DFT results

Compound	Method	Result
rhombohedral Bi(01-12) deposited on rhombohedral ZnSnF<sub>6</sub>(01-12)	r²SCAN+rVV10	shortest interatomic distance across the interface 2.72 Å; potential step due to the interface dipole -1.82 eV
P63/mmc Ti2AlC(0001) on P42/nmc HfO2(001)	r²SCAN+rVV10	shortest interatomic distance across the interface 2.04 Å; potential step due to the interface dipole 0.781 eV
P21/c Co2Al9(001) on F-43m SiC(110), fit 4	r²SCAN+rVV10	shortest interatomic distance across the interface 1.96 Å; potential step due to the interface dipole -0.917 eV
fcc Au(111) deposited on orthorhombic BaPdS<sub>2</sub>(010), coincidence cell 3	r²SCAN+rVV10	shortest interatomic distance across the interface 2.60 Å; potential step due to the interface dipole 2.05 eV
L12 VIr<sub>3</sub>(111) deposited on monoclinic Nb<sub>2</sub>O<sub>5</sub>(100)	r²SCAN+rVV10	shortest interatomic distance across the interface 1.87 Å; potential step due to the interface dipole -0.201 eV
WC-type ZrTe(10-10) deposited on rhombohedral ZnCO<sub>3</sub>(10-14)	r²SCAN+rVV10	shortest interatomic distance across the interface 3.21 Å; potential step due to the interface dipole -0.136 eV
tetragonal FePt(101) deposited on hexagonal MoS<sub>2</sub>(0001)	r²SCAN+rVV10	shortest interatomic distance across the interface 2.36 Å; potential step due to the interface dipole 0.0833 eV
δ-NbN(100) deposited on rhombohedral MgPdF<sub>6</sub>(21-3-2)	r²SCAN+rVV10	shortest interatomic distance across the interface 1.87 Å; potential step due to the interface dipole -4.76 eV
hexagonal Ti<sub>2</sub>AlC(0001) deposited on trirutile MgTa<sub>2</sub>O<sub>6</sub>(101)	r²SCAN+rVV10	shortest interatomic distance across the interface 1.95 Å; potential step due to the interface dipole 1.07 eV
AlB2-type YSi<sub>2</sub>(11-20) deposited on SiO<sub>2</sub>(001) [I-42d]	r²SCAN+rVV10	shortest interatomic distance across the interface 1.70 Å
orthorhombic IrGe(001) deposited on ferroelectric orthorhombic ZrO<sub>2</sub>(100)	r²SCAN+rVV10	shortest interatomic distance across the interface 1.88 Å; potential step due to the interface dipole 0.206 eV
P63/mmc AuSn(0001) on R-3m KPrO2(0001)	r²SCAN+rVV10	shortest interatomic distance across the interface 3.28 Å; potential step due to the interface dipole 2.70 eV
fcc Cu(111) deposited on trigonal CuScS<sub>2</sub>(11-20)	r²SCAN+rVV10	shortest interatomic distance across the interface 2.27 Å; potential step due to the interface dipole 0.656 eV
cubic Ir(110) deposited on orthorhombic YAlO<sub>3</sub>(001)	r²SCAN+rVV10	shortest interatomic distance across the interface 1.99 Å; potential step due to the interface dipole 0.361 eV
Cmcm ZrSi2(001) on P42/mnm TiO2(100)	r²SCAN+rVV10	shortest interatomic distance across the interface 1.73 Å; potential step due to the interface dipole -1.09 eV
R-3c LaCuO3(01-12) on Ibam Na3AgO2(001)	r²SCAN+rVV10	shortest interatomic distance across the interface 2.16 Å; potential step due to the interface dipole 4.35 eV
cubic HfRu(110) deposited on rhombohedral RbLuO<sub>2</sub>(0001)	r²SCAN+rVV10	shortest interatomic distance across the interface 3.71 Å; potential step due to the interface dipole 3.01 eV
Pnma NiGe(001) on Fd-3m C(100)	r²SCAN+rVV10	shortest interatomic distance across the interface 1.91 Å; potential step due to the interface dipole -1.29 eV
tetragonal MoSi<sub>2</sub>(001) deposited on triclinic HfZrO<sub>4</sub>(001) [baddeleyite (001)]	r²SCAN+rVV10	shortest interatomic distance across the interface 1.71 Å; potential step due to the interface dipole 0.746 eV
cubic ZrN(100) deposited on cubic C(100), coincidence cell 4	r²SCAN+rVV10	shortest interatomic distance across the interface 2.09 Å
cubic TiN(100) deposited on tetragonal K<sub>2</sub>UO<sub>4</sub>(001)	r²SCAN+rVV10	shortest interatomic distance across the interface 1.89 Å; potential step due to the interface dipole 0.758 eV
cubic TlBr(100) deposited on sulvanite-type Cu<sub>3</sub>VSe<sub>4</sub>(100)	r²SCAN+rVV10	shortest interatomic distance across the interface 2.37 Å
1T'-MoTe<sub>2</sub>(001) deposited on scheelite-type HfGeO<sub>4</sub>(112)	r²SCAN+rVV10	shortest interatomic distance across the interface 2.87 Å; potential step due to the interface dipole -0.932 eV
R3m GeTe(11-20) on Pn-3m Cu2O(110)	r²SCAN+rVV10	shortest interatomic distance across the interface 2.37 Å